According to LDA, trigonal AlGaN2 [#156] (at p = 3 GPa) has an average electron effective mass of 0.25 m_e.
At the OFR2 level, orthorhombic AuPtRhMn [#47] (remark: doubtful: it includes the strain energy of another functional's geometry) shows a formation energy of -0.17 eV atom⁻¹.
According to r2SCAN+D4, rhombohedral SrBa4Te5 [#166] (+3.6% [0001] uniaxial strain) has a computed band-gap energy of 1.94 eV.
According to HSE06, Mg2ZnCdPt2O8 [Imm2] has a formation energy of -1.45 eV atom⁻¹.
At the PBEsol level, tetragonal Ga5PdSc [#123] shows a bulk modulus of 93 GPa.
At the rMS-RPBEl level, orthorhombic SnCuBaSb [#63] shows a DOS near E_F (about ±0.2 eV) of 0.376 states/eV per atom.
At the r2SCAN+rVV10 level, monoclinic NiSiS3 [#12] shows a computed band-gap energy of 0.97 eV.
At the r²SCAN level, tetragonal PtTiCa2O6 [#87] (remark: doubtful) shows an average electron effective mass of 0.43 m_e.
According to optB88-vdW, PdAg [P-6m2] (remark: without LO-TO splitting) has a maximum zone-center phonon frequency (no LO-TO splitting) of 194 cm-1.
According to PET-OMAD-S (machine-learned potential), Cu2Ga3 [P-3m1] (+2.25% uniaxial strain along [0001], other dimensions held) has an energy relative to the unstrained structure of 2.925 meV per atom and a uniaxial stress (+ tensile, − compressive) of 2.735 GPa.
According to r²SCAN, rhombohedral AlIn3Se6 [#146] (under biaxial strain of -1.5% in the (0001) plane) has an atomic volume of 24.0 Å³ per atom.
At the r²SCAN level, rhombohedral SnNa2GeCl6 [#146] shows an average electron effective mass of 1.12 m_e.